Simulation summary

| Formula | Symmetry | Case | Functional | Remark | Result |
|---|---|---|---|---|---|
| CuBiSeCl2 | Cmcm | - | r²SCAN+D3(BJ) | doubtful | hole conductivity effective mass (directional harmonic mean) 1.137 m₀ |
| ordered PbZr0.5Ti0.5O3 | I4mm | - | LAK | - | hole conductivity effective mass (directional harmonic mean) 0.588 m₀ |
| cubic In2Ge2O7 | - | +1% biaxial strain in the (110) plane | PBE+D3(BJ) | doubtful | hole conductivity effective mass (directional harmonic mean) 1.757 m₀ |
| ordered AlAs0.875Sb0.125 | Pm | - | PBEsol | - | hole conductivity effective mass (directional harmonic mean) 0.286 m₀; VRH shear modulus G 36.38 GPa; polycrystalline Young's modulus (Hill) 92.88 GPa; Poisson's ratio νH in the Hill approximation 0.276; theoretical Vickers hardness (Hv, empirical model) 5.494 GPa |